First-principles data

Q: What does r²SCAN+U give for monoclinic Ni3SiO5 in P21/m?
A: The formation energy is -1.5 eV/atom.

Q: What does r²SCAN+rVV10 give for cubic AgBiTe2 in Fd-3m (treated as non-magnetic)?
A: The formation energy is -0.2 eV/atom.

Task: estimate the GGA-PBEsol result for MgCoAl in Imma.
Answer: formation energy -0.2 eV/atom

Task: estimate the r²SCAN+rVV10 result for monoclinic AgGeSb2 in P21/m.
Answer: formation energy 0.1 eV/atom

Task: estimate the r²SCAN result for triclinic CaBi(PO4)Cl2 in P-1.
Answer: formation energy -2.3 eV/atom

Q: What does r²SCAN give for rhombohedral Y2Si5 in R-3m?
A: The formation energy is -0.4 eV/atom.

Q: What does r²SCAN+U give for Na14Cu2Os7Ta9O48 in R-3?
A: The formation energy is -2.3 eV/atom.

Task: estimate the r²SCAN result for tetragonal TiWN2 in P4/mmm.
Answer: formation energy -0.9 eV/atom